Calculations on BaLi2GeSSe3 (P1) with r2SCAN yield a formation energy per atom of -1.38 eV atom⁻¹.